Within DFT-LDA, an In substitutional on Au in nickel gold selenide (Ni2AuSe3) in P-3m1 (sublattice concentration 1/6) (remark: doubtful: it includes the strain energy of another functional's geometry) is found to have a ΔE_sub of -1.3 eV.
A Sb substitutional on Se (site 4 of 4) in Mg3Pb4S3Se4 in Cm (sublattice concentration 1/12) was studied in HSE06 hybrid DFT, where its ΔE_sub equals 2.5 eV.
Within r2SCAN+SOC, a Sb substitutional on Bi in BaBi3 intermetallic in Pm-3m (sublattice concentration 1/24) is found to have a ΔE_sub of 0.1 eV.
Nb substituting for Mo in MoP in P3m1 (1 in 18) was studied in PET-MAD-S 1.6 (machine-learned potential), where its ΔE_sub equals -0.7 eV.
Within optB88-vdW, a Sb substitutional on Te (site 2 of 4) in WMoS2Te2 in Pm (sublattice concentration 1/8) (remark: doubtful: it includes the strain energy of another functional's geometry) is found to have a ΔE_sub of 1.1 eV.
Na substituting for La in fergusonite LaNbO4 in C2/c (1 in 4) was studied in r2SCAN meta-GGA (remark: doubtful: it includes the strain energy of another functional's geometry), where its ΔE_sub equals 10.1 eV.
A Te substitutional on S (site 1 of 3) in HfSn3S4Se4 in P1 (sublattice concentration 1/12) was studied in SCAN+rVV10 (remark: doubtful: it includes the strain energy of another functional's geometry), where its ΔE_sub equals 1.1 eV.
Within r2SCAN meta-GGA, a Na substitutional on Ge in stannite copper cadmium germanium selenide (sublattice concentration 1/4) is found to have a ΔE_sub of 0.6 eV.
Within HSE06 hybrid DFT, a N substitutional on O (site 2 of 5) in yttrium vanadium oxide (Y2VO5) in C2/c (sublattice concentration 1/20) is found to have a ΔE_sub of 3.0 eV.
Within DFT (PBEsol), a Pb substitutional on In (next to 1 P and 3 Sb) in In3Ga3PSb5 in Cm (sublattice concentration 1/9) (remark: doubtful) is found to have a ΔE_sub of 0.9 eV.
Within MACE-MPA-0 (machine-learned potential), Pd substituting for Au (next to 5 Au, 1 Cu and 5 In) in Au6CuIn3 in R-3 (1 in 24) is found to have a ΔE_sub of -0.5 eV.
Within BEEF-vdW, a Sb substitutional on Se (site 2 of 3) in InGa3TeSe3 in P3m1 (sublattice concentration 1/12) (remark: doubtful: it includes the strain energy of another functional's geometry) is found to have a ΔE_sub of 1.5 eV.
Within r2SCAN meta-GGA, Ta substituting for Ga (site 2 of 2) in gamma-GaSe in R3m (1 in 14) (remark: doubtful: it includes the strain energy of another functional's geometry) is found to have a ΔE_sub of 2.5 eV.
A Ga substitutional on In in magnesium silver indium telluride (Mg2AgInTe4) in I-42m (sublattice concentration 1/4) was studied in OFR2, where its ΔE_sub equals 0.2 eV.
Within HSE06 hybrid DFT, a Ga substitutional on In in Au5In intermetallic in P4/mmm (sublattice concentration 1/4) is found to have a ΔE_sub of 0.2 eV.
A Bi substitutional on Sn in Ti2Sn intermetallic in P63/mmc (sublattice concentration 1/12) was studied in PET-OMAD-S (machine-learned potential), where its ΔE_sub equals 0.7 eV.
A Se substitutional on Te in Ca4BiTe2Br in I4/mmm (sublattice concentration 1/10) was studied in DFT (PBEsol), where its ΔE_sub equals -0.6 eV.
Within MS0, a Te substitutional on P in Al2PBi in I-42d (sublattice concentration 1/8) (remark: doubtful: it includes the strain energy of another functional's geometry) is found to have a ΔE_sub of 1.6 eV.
Within HSE06 hybrid DFT, a Pb substitutional on In (next to 3 Ag and 9 In) in Ag3In4Sn intermetallic in P3m1 (sublattice concentration 1/16) (remark: doubtful: it includes the strain energy of another functional's geometry) is found to have a ΔE_sub of 0.3 eV.
A Zr substitutional on Ca in calcium manganese palladium arsenide (Ca2MnPd3As4) in P-4m2 (sublattice concentration 1/8) was studied in PET-OMat-S (machine-learned potential), where its ΔE_sub equals 1.0 eV.
An Ag substitutional on Mn in Mn3Al10 intermetallic in P63/mmc (sublattice concentration 1/6) was studied in DFT (PBEsol), where its ΔE_sub equals 1.4 eV.
Within SCAN, a Hf substitutional on Mg in antifluorite magnesium germanide in Fm-3m (sublattice concentration 1/16) (remark: doubtful: it includes the strain energy of another functional's geometry) is found to have a ΔE_sub of 1.1 eV.
A Sn substitutional on Al (site 1 of 2) in scandium aluminum oxide (Sc9Al3O2) in P-3m1 (sublattice concentration 1/6) was studied in DFT-LDA (remark: doubtful: it includes the strain energy of another functional's geometry), where its ΔE_sub equals -0.7 eV.
S substituting for Cl (site 2 of 4) in GaAlCl4 in P21/c (1 in 16) was studied in DFT-LDA (remark: doubtful: it includes the strain energy of another functional's geometry), where its ΔE_sub equals 2.2 eV.
Within PET-OMAD-S (machine-learned potential), a Zr substitutional on Hf in hafnium nickel boride (HfNi2B2) in I4/mmm (sublattice concentration 1/5) is found to have a ΔE_sub of 0.0 eV.
Within HSE06 hybrid DFT, a Na substitutional on Ba in scheelite-type barium molybdate (sublattice concentration 1/4) (remark: doubtful: it includes the strain energy of another functional's geometry) is found to have a ΔE_sub of 6.8 eV.
An Y substitutional on Hf in half-Heusler HfRhAs in F-43m (sublattice concentration 1/8) was studied in MACE-MPA-0 (machine-learned potential), where its ΔE_sub equals -0.2 eV.
S substituting for Te in PdTe2 in P-3m1 (1 in 36) was studied in DFT (PBEsol), where its ΔE_sub equals 0.3 eV.
Within r2SCAN meta-GGA, Pt substituting for Rh in NbRh in P4/mmm (1 in 16) is found to have a ΔE_sub of -0.6 eV.
Within r2SCAN meta-GGA, a Na substitutional on Sr in SrMg2Bi2 intermetallic in P-1 (sublattice concentration 1/5) is found to have a ΔE_sub of 1.6 eV.
Within r2SCAN+D3(BJ), an In substitutional on Al (8-fold site) in TiIr2RhAl4 intermetallic in R-3m (sublattice concentration 1/16) (remark: not the ground state) is found to have a ΔE_sub of 1.7 eV.
A Ge substitutional on Si in calcium palladium silicide (Ca2Pd6Si) in R-3m (sublattice concentration 1/4) was studied in r2SCAN meta-GGA, where its ΔE_sub equals 0.7 eV.